According to r2SCAN+U+rVV10, a C14H28CoN2O12(100) slab (P-1) (top layer H, then C) has a specific surface energy of 0.62 J/m^2.